Computed values

clean GaN(10-10) surface, surface Ga atom (bonded to 3 N, and to F of the adsorbate; 0.1 Å above the adsorbate-free surface's top heavy atom; one of 2 alike) beside reacted SF6 (split into F3S (on N), F (on N) and 2 × F (on Ga)), coverage 1.01 per nm² by HSE06 ΔSCF on r2SCAN+rVV10 geometries (remark: its lab check passed, but had no case like this; its calibration, in a metal, may not carry over; other products may be lower) => Ga 2p3/2 core ionization energy (relative to the vacuum level of the surface with no adsorbate, calibrated using one experimental peak) 1122.01 eV
hydroxylated β-Ga2O3(010), with 5.8 terminal OH and 5.8 bridging OH per nm², surface Ga atom (bonded to 5 O, and to O of the adsorbate; 1.8 Å below the adsorbate-free surface's top heavy atom) beside intact adsorbed HCOOH, coverage 0.73 per nm² by PBEsol ΔSCF on r2SCAN+rVV10 geometries (remark: its lab check passed, but had no case like this; partly dissociated, with a bond stretched by over 18%; its calibration, in a metal, may not carry over; at best metastable, as a reacted form is lower) => Ga 2p3/2 core ionization energy (relative to the vacuum level of the surface with no adsorbate, calibrated using one experimental peak) 1122.43 eV